crystal	symmetry	functional	result
Al1 Cs1 Mo2 O8	#147	DFT (r2SCAN)	theoretical direct band gap 4.64 eV
Cu1 Mn2 P2 Rb1	#139	DFT (r2SCAN)	volume per atom 21.2 Å^3/atom